DFT results

Calculations on a complex of zirconium replacing silicon and potassium in an interstitial position in α-quartz SiO₂ (space group P3₂21, #154) (charge 0, spin 1/2, about C1 symmetry, nucleus: K with 8 O at 2.43 to 3.04 Å, part of the defect, 3.22 Å from the atom with the most spin) with HSE06 (remark: this charge is never the stable one; the isotropic part lacks core polarization) yield an isotropic ³⁹K hyperfine coupling a of 4.53 MHz and an axial ³⁹K hyperfine coupling b (A∥ = a + 2b) of 0.26 MHz.